{"compound": "the reaction Ir(Me-amd)(CO)2* → Ir(Me-amd)(CO)* + CO* on Ir(111) precovered with 7.4 O per nm²", "system": "1.61 nm² cell, Me-amd: N,N'-dimethylacetamidinate", "method": "harmonic transition-state theory on RPBE//rev-vdW-DF2", "remark": "the barrier may be too high, as the path starts above the reactants' lowest state; may be too fast, as any rise to the separated fragments isn't counted; the reactant is unbound in this method, so this means little", "log₁₀ of the forward rate constant k_f (s⁻¹) at 200 °C": 6.0, "log₁₀ of the forward rate constant k_f (s⁻¹) at 300 °C": 7.2, "log₁₀ of the forward rate constant k_f (s⁻¹) at 400 °C": 8.0}
{"compound": "the reaction CH3CH2I* → C2H5* + I* on Mo(110) precovered with 10.7 O per nm²", "system": "1.12 nm² cell", "method": "harmonic transition-state theory on r2SCAN+rVV10//rev-vdW-DF2", "remark": "the same calculation in rev-vdW-DF2 missed its lab check on clean surfaces' barriers; the layer has a lower arrangement that the search missed; the barrier may be too high, as the path starts above the reactants' lowest state; the layer rearranges into a higher form than its reference, and a lower one may exist", "log₁₀ of the forward rate constant k_f (s⁻¹) at 200 °C": 5.6, "log₁₀ of the forward rate constant k_f (s⁻¹) at 300 °C": 7.0, "log₁₀ of the forward rate constant k_f (s⁻¹) at 400 °C": 7.9, "base-10 logarithm of the per-site reverse rate constant in s⁻¹ at 300 °C and unit coverages": -6.8}
{"compound": "the reaction H2* → 2 H* on Rh(111) precovered with 4.0 CHC per nm²", "system": "1.01 nm² cell", "method": "harmonic transition-state theory on RPBE//rev-vdW-DF2", "remark": "the surface itself rearranges; an adsorbed state may be short-lived", "log₁₀ of the forward rate constant k_f (s⁻¹) at 200 °C": 13.0, "log₁₀ of the forward rate constant k_f (s⁻¹) at 300 °C": 13.1, "log₁₀ of the forward rate constant k_f (s⁻¹) at 400 °C": 13.1}
{"compound": "reaction AlH3(N(CH3)3)* → AlH3* + N(CH3)3* on Ru(0001) precovered with 3.1 Me-amd per nm²", "system": "1.59 nm² cell, Me-amd: N,N'-dimethylacetamidinate", "method": "harmonic transition-state theory on optB88-vdW//rev-vdW-DF2", "remark": "the same calculation in rev-vdW-DF2 missed its lab check on clean surfaces' barriers; the barrier may be too high, as the path starts above the reactants' lowest state; may be too fast, as any rise to the separated fragments isn't counted", "log₁₀ of the forward rate constant k_f (s⁻¹) at 200 °C": 6.5, "log₁₀ of the forward rate constant k_f (s⁻¹) at 300 °C": 7.7, "log₁₀ of the forward rate constant k_f (s⁻¹) at 400 °C": 8.6, "log10 γ (reaction probability per gas-phase collision with the surface, no blocking by the layer, 300 °C)": 0.0}